| Compound | Space group | System | Theory | E_form [eV] |
|---|---|---|---|---|
| Mg6GaSn | P4/mmm | Ga_Mg^{×} (next to 4 Ga and 8 Mg), supercell size: 32 atoms, reference: pure elements | r²SCAN+SOC | -0.1 |
| K2TaNbO6 | Cm | V_O^{×} (site 2 of 4), supercell size: 30 atoms, reference: pure elements | SevenNet-l3i5 (machine-learned potential) | 5.4 |
| Ta2WMoP4 | P-6m2 | V_P^{×} (next to 3 Mo and 3 Ta), supercell size: 32 atoms, reference: pure elements | r²SCAN | 3.8 |
| Zr2CuTe4 | Fd-3m | neutral Zr-on-Cu antisite, 28-atom cell, from the pure elements | SevenNet-l3i5 (machine-learned potential) | -0.1 |